Computed values

Calculations on a neutral W vacancy (next to 3 S and 3 Se) in W2Mo2S7Se in P3m1 (36-atom cell) with r²SCAN+D3(BJ) yield an average outward displacement of the defect's nearest neighbors of -0.015 angstrom and a max. displacement of host atoms of 0.129 angstrom.